[DFT-PBE] HgSbTe2 (P-6m2), (11-20) surface, 7.7 Å film (remark: doubtful): surface energy = 0.06 J/m²
[PBE+D3(BJ)] GaSe (P-6m2), sheet, 4 layers: mean electron mass = 0.13 electron masses
[DFT-PBEsol] TiN (P-6m2), (11-20) surface, 5.7 Å film (remark: doubtful): largest spin moment on one atom = 0.236 μB
[DFT-PBE] Mg2SSe (R3m, #160), (11-20) surface plane, film thickness 6.2 Å: surface energy = 0.51 J/m²
[DFT-PBEsol] BiPd (P63/mmc, #194), (10-10) surface plane, film thickness 11.1 Å: surface energy = 0.81 J/m²
[DFT (LDA)] AlBAs2 (R3m, #160), (11-20) surface plane, film thickness 16.4 Å: ionization potential = 4.79 eV
[DFT-r2SCAN] alpha-WP2, As replacing P (8-fold site), substitution level 1/24: density of states within about 0.4 eV of the Fermi level = 0.296 states/eV per atom
[DFT-PBEsol] GeSi2O6 (C2, #5), Al replacing Si, substitution level 1/8: net spin moment of the cell = 1 μB, largest spin moment on one atom = 0.154 μB
[PET-OMat-S (machine-learned potential)] ScNi6C2Te2 (Pm, #6): energy of formation = -0.03 eV per atom
[HSE06@PBE] rock-salt KF, neutral F-site vacancy, 32 atoms/cell: net spin moment of the cell = 1 μB, largest spin moment on one atom = 0.013 μB
[DFT-PBEsol] Sr2PbO4-type Cd2SnO4, (010) surface plane, film thickness 10.0 Å: ionization potential = 5.96 eV
[DFT-PBE] ScZnInO4 (R3m), (11-20) surface, 5.1 Å film: electron affinity = 3.31 eV